Simulation summary

| Formula | Space group | Functional | Result |
|---|---|---|---|
| Bi3PSe3 | P21/m | r²SCAN+rVV10 | ΔHf -0.24 eV per atom |
| Na3Nd2YTe6 | C2/m | r²SCAN+rVV10 | mean Bader charge on sodium atoms 0.86 e; mean Bader charge on neodymium atoms 1.78 e; mean Bader charge on yttrium atoms 1.88 e; mean Bader charge on tellurium atoms -1.33 e |